Computed values

HSE06 run on rhombohedral Mg3SnY4 [R-3m], -0.8% strain applied along the [11-20] axis finished: DOS within ~0.2 eV of EF = 0.527 states/eV per atom
TASK run on Fe3Al2Si [P-3m1], +1% biaxial strain in the (0001) plane (remark: doubtful) finished: DOS within ~0.2 eV of EF = 0.780 states/eV per atom, spin polarization ratio near the Fermi energy = -67.18 %, largest single-site spin moment (m_max) = 1.153 μB
HSE06 run on tetragonal Fe6GaMg [P4/mmm] (remark: doubtful: it relaxed to a cell whose proportions differ from the given one's by over 8%) finished: calculated VBM–CBM gap = 0.0 eV
HSE06+D3 run on trigonal sulfur [P3_221], under 1 GPa pressure finished: cell parameter a = 7.601 Å, cell length c = 4.307 Å, crystal density = 2.223 g/cc, mean nearest-neighbour distance = 2.038 Å, d_min(S–first shell) = 2.036 Å, longest S bond length in the first coordination shell = 2.043 Å; vs experiment: S (S8 molecular solid, Fddd) at ambient pressure: density = 2.07 g/cm³ (298 K)
vdW-DF-C09 run on trigonal Au5BiSn4 [P3m1] finished: DOS within ~0.2 eV of EF = 0.338 states/eV per atom
r2SCAN run on tetragonal Be4HgS5 [I-4] finished: formation energy = -1.0 eV atom⁻¹
HSE06 run on Ca2MgPt4Ge3 [P-4m2], -3% biaxial strain in the (110) plane finished: DOS within ~0.2 eV of EF = 0.348 states/eV per atom
HSE06 run on monoclinic AsAuKRb [P2_1/m] finished: calculated direct gap Eg,dir = 1.575 eV
HSE06 run on rhombohedral Cd3MnTe4 [R3m] finished: calculated VBM–CBM gap = 1.5 eV
r2SCAN run on CdGeS2 [P4/mmm], on the lattice of MgGeS2 finished: mean nearest-neighbour distance = 2.642 Å, average Cd-site bond length (6 nearest neighbors) = 2.648 Å
r2SCAN+D3(BJ) run on hexagonal nitrogen [P6_3/mmc], +2% biaxial strain parallel to (0001) finished: E(ε) − E(0) = -0.953 meV/atom, mean in-plane stress (negative in compression) = 0.139 GPa
rVV10 run on monoclinic IrSe4Sn [P2/m] finished: DOS within ~0.2 eV of EF = 0.453 states/eV per atom, Hill shear modulus = 27.12 GPa, Young's modulus (Voigt–Reuss–Hill average) = 69.68 GPa, VRH Poisson's ratio = 0.285, longitudinal acoustic velocity (polycrystalline average) = 3.489 km/s, transverse sound velocity vt of the polycrystalline aggregate = 1.915 km/s